Calculated properties

| formula | symmetry | theory | electronic DOS at the Fermi energy [per eV per atom] |
|---|---|---|---|
| Ni₅GeSb | P4/mmm | DFT-r2SCAN | 0.48 |
| gamma-Au₉In₄ | - | DFT-r2SCAN | 0.13 |
| Ti₄ZnSn intermetallic | Pmmn | DFT-r2SCAN | 0.39 |
| thulium iron oxide TmFe₂O₄ | C2/m | r2SCAN+U | 0.15 |
| Nb₁₄VSn intermetallic | P4/mmm | DFT-r2SCAN | 1.12 |
| Zr₃Pt₃In₂Al intermetallic | Amm2 | DFT-r2SCAN | 0.24 |
| MgAg₅Zn₂Ga intermetallic | Cmc2₁ | DFT-r2SCAN | 0.29 |
| ScTi₂Co₂ intermetallic | P4/mbm | DFT-r2SCAN | 0.88 |